DFT results

Ge–Ge oxidation in Ge(OH)$_{2}$F–GeH$_{3}$ (Ge cluster model) by HO$_{2}$⁻(aq), 3 further explicit waters, etchant at 1 mol/L, multistep oxidation | LC-ωPBE-D3(BJ)/SMD//B3LYP-D4 (remark: this method missed its lab check) | Gibbs energy of the reactant complex relative to the separated reactants (25 °C) 6.6 kJ/mol | Gibbs energy of the first transition state relative to the separated reactants (Ge-O forms, 25 °C) 14.3 kJ/mol | Gibbs energy of the intermediate relative to the separated reactants (adduct, 25 °C) -16.6 kJ/mol | Gibbs energy of the second transition state relative to the separated reactants (Ge-O forms, Ge-Ge breaks and O-O breaks, 25 °C) 87.3 kJ/mol | Gibbs energy of the product complex relative to the separated reactants (25 °C) -396.3 kJ/mol
orthorhombic Ni$_{2}$Si [Pnma], $\mathrm{Na_{i}}$ | PBEsol on r2SCAN geometries (remark: not checked against measurements; the whole cell distorts, so it may depend on the cell's size; it pushes an atom of Ni off its site) | solution energy (against bulk Na) 5.64 eV